tungsten sulfoselenide (P-6m2), molybdenum-on-tungsten substitution (next to 6 Se), substituted fraction x = 1/12
functional: PBE+D3(BJ)
lattice constant a: 3.213 Å
lattice constant c: 24.91 Å
mean distance from the doped site to its 6 nearest neighbours: 2.517 Å
change in volume per atom: -0.066 %

HgZnSeTe (P3m1), (11-20) facet, film thickness 12.9 Å
functional: DFT-r2SCAN
computed smallest direct gap: 0.979 eV

LaAgO2 (R-3m), (11-20) facet, film thickness 3.8 Å
functional: SevenNet-l3i5 (machine-learned potential)
surface energy: 0.5 J/m²

gallium phosphide (P3m1), magnesium-on-gallium substitution, substituted fraction x = 1/18
functional: PET-OMat-S (machine-learned potential)
substitution energy: 0.3 eV

PbSnO2 (P4mm), sheet, 2 ML
functional: DFT-r2SCAN
remark: doubtful
electron affinity: 4.2 eV

HfSi7C8 (Pm), nitrogen-on-carbon substitution (site 6 of 8), 3.12% N doping
functional: DFT-HSE06
computed widest gap near the Fermi level: 2.407 eV
computed gap between filled and empty levels: 0.000 eV

MgZnSe2 (P63mc), (10-10) surface, 3.6 Å film
functional: PBE0@PBE
computed band gap: 4.2 eV

In4P3N (P-43m), neutral P-on-In antisite, 32-atom cell, from the pure elements
functional: DFT-PBEsol
remark: doubtful: it includes the strain energy of another functional's geometry
formation energy: 1.3 eV

ordered AgCl0.5Br0.5 (R-3m), (11-20) facet, film thickness 7.9 Å
functional: DFT-PBEsol
ionization energy: 5.6 eV

defect stannite zinc thiogallate, (101) facet, film thickness 9.3 Å
functional: DFT-r2SCAN
computed smallest direct gap: 2.549 eV

Ti2GeO6 (C2)
functional: DFT-PBE
remark: doubtful
hole mass (harmonic mean over directions): 2.769 m_e

B2 iron rhodium, (110) facet, film thickness 8.4 Å
functional: DFT-r2SCAN
density of states within about 0.2 eV of the Fermi level: 0.556 states/eV per atom
spin polarisation near the Fermi level: -60.87 %
largest spin moment on one atom: 3.395 μB

Ta2Nb2Se3STe4, sheet
functional: DFT-PBE
formation energy: -0.7 eV per atom

Ga2AlAs2Sb (I-4m2)
functional: PET-OMAD-S (machine-learned potential)
elastic constant C44: 44.04 GPa
Poisson's ratio (Hill average): 0.261
Vickers hardness (empirical estimate): 5.013 GPa
longitudinal speed of sound in a polycrystal: 4.563 km/s
transverse speed of sound in a polycrystal: 2.597 km/s
elastic Debye temperature: 295.4 K

CaLi2, (10-10) film, approximately 11 Å thick, with Ba on the outermost Ca sites
functional: DFT-HSE06
computed band gap: 0.0 eV

Cd2ZnTe3 (P3m1), (11-20) facet, film thickness 6.9 Å
functional: HSE06@PBE
ionization energy: 5.8 eV

Hf2TiSiO8 (I-4m2)
functional: DFT-PBE
formation energy: -3.2 eV per atom

rhombohedral nickel subsulfide, (0001) facet, film thickness 4.7 Å
functional: PET-OMat-S (machine-learned potential)
surface energy: 1.2 J/m²

ordered Mg0.5Zn0.5O (I4_1/amd), (001) facet, film thickness 10.6 Å
functional: DFT-PBEsol
electron affinity: 3.1 eV

MoGeSi (I4mm), arsenic-on-germanium substitution, substituted fraction x = 1/9
functional: DFT-PBE
density of states within about 0.4 eV of the Fermi level: 0.215 states/eV per atom

Al2NP (R3m), (11-20) facet, film thickness 10.3 Å
functional: PBE+D3
remark: doubtful: it includes the strain energy of another functional's geometry
surface energy: 0.6 J/m²

cubic rubidium selenide, (110) facet, film thickness 5.7 Å
functional: PBE0@PBE
ionization energy: 4.2 eV

cubic copper diselenide, (001) facet, film thickness 12.1 Å
functional: MACE-MPA-0 (machine-learned potential)
surface energy: 0.2 J/m²

Sn2Sb2Se5 (Cm), (010) facet, film thickness 11.8 Å
functional: DFT-PBE
ionization energy: 4.7 eV